Computed values

| Crystal | Space group | Functional | Remark | Net magnetic moment [μB per atom] |
|---|---|---|---|---|
| trigonal Rb7Hf2Re3O12(BO3)4 | P3, no. 143 | DFT-r2SCAN | - | 0.0 |
| tetragonal K2RuO2 | I4/mmm, no. 139 | HSE06+D3 | - | 0.0 |
| tetragonal YPdGa6 | P4/mmm, no. 123 | DFT-r2SCAN | - | 0.0 |
| rock-salt GeS | Fm-3m | DFT-HSE06 | - | 0.0 |
| LaCoGe | P-62m | DFT-r2SCAN | the magnetic order is undecided | 0.0 |
| tetragonal VBO4 | I41/amd, no. 141 | DFT-r2SCAN | - | 0.0 |
| LiFeSi2 | Fm-3m | DFT-r2SCAN | - | 0.0 |
| TlNi3ScHf3Te8 | P3m1 | DFT-r2SCAN | - | 0.0 |
| rhombohedral MgNb2Ru4Sn | R-3m, no. 166 | DFT-r2SCAN | - | 0.0 |
| rhombohedral Ba4Zr(PO4)4 | R-3m, no. 166 | DFT-r2SCAN | - | 0.0 |
| half-Heusler TaIrSn | - | r2SCAN+rVV10 | - | 0.0 |
| rhombohedral PdIBr | R-3, no. 148 | DFT-r2SCAN | - | 0.0 |
| La8Ti3W13O51 | P3m1 | DFT-r2SCAN | - | 0.0 |
| orthorhombic Na3Li2Cu3Ti4O12 | Cmcm, no. 63 | r2SCAN+U | - | 0.0 |
| orthorhombic HgGeS | Pmn21, no. 31 | r2SCAN+rVV10 | - | 0.0 |
| tetragonal Fe9Al3S16 | P-4m2, no. 115 | DFT-r2SCAN | - | 0.0 |
| orthorhombic Rb2As3 | Fddd, no. 70 | DFT-HSE06 | - | 0.0 |
| Ra2ZrSi2O8 | P-3 | DFT-r2SCAN | - | 0.0 |
| tetragonal CdBeTe2 | P-4m2, no. 115 | DFT-r2SCAN | - | 0.0 |
| InAl4Bi2Sb3 | R3m | r2SCAN+rVV10 | - | 0.0 |
| Zr4Al2C5 | P-3m1 | DFT-r2SCAN | - | 0.0 |
| rhombohedral Sr2Ir3Sb | R-3m, no. 166 | DFT-r2SCAN | - | 0.0 |
| orthorhombic Ba2PdO3 | Immm, no. 71 | r2SCAN+rVV10 | - | 0.0 |
| cubic NiCuAl2 | Fm-3m, no. 225 | r2SCAN+rVV10 | - | 0.0 |
| orthorhombic MgBe3Te4 | Pmc21, no. 26 | r2SCAN+rVV10 | - | 0.0 |
| Zr3O2 | Amm2 | DFT-r2SCAN | - | 0.0 |
| tetragonal RbAgCdTe2 | I-4m2, no. 119 | HSE06+D3 | - | 0.0 |
| monoclinic Bi4Ti3O12 | - | r2SCAN+U | - | 0.0 |
| Ag2CuO4 | P-1 | r2SCAN+U | - | 0.0 |
| orthorhombic HgCdZn | Ama2, no. 40 | r2SCAN+rVV10 | - | 0.0 |
| trigonal BaSe2 | P3121, no. 152 | r2SCAN+rVV10 | - | 0.0 |
| monoclinic In2Se3 | P21, no. 4 | r2SCAN+rVV10 | - | 0.0 |